Simulation summary

Lu2ZrO5 [Cmcm], neutral Lu vacancy, Lu-rich
functional: r2SCAN meta-GGA
E_form: 13.62 eV